Computed values

When Ni diffusing by the vacancy mechanism in Ti (P6_3/mmc, no. 194) (on the Ti sublattice, in a pair with one Ti vacancy) is calculated with RPBE on r2SCAN geometries (remark: not checked against measurements; a lower path may be missing), the migration energy in the (001) plane is 0.70 eV and the maximum saddle-point energy of the dopant-moving jumps, with the lowest dopant–vacancy pair as zero is 0.70 eV. When Cr diffusing by the vacancy mechanism in MoN (Pnma, no. 62) (Mo-site substitution plus Mo vacancy, b < c < a cell convention) is calculated with RPBE on r2SCAN geometries (remark: not checked against measurements; the perfect host can distort, which makes this less sure; activation energies built on it missed their lab check), the energy barrier for migration parallel to [010] is 2.34 eV, the upper-bound migration barrier for diffusion in the (100) plane is 2.64 eV, the upper bound on the 3D migration barrier is 3.04 eV and the maximum saddle-point energy of the dopant-moving jumps, with the lowest dopant–vacancy pair as zero is 1.74 eV.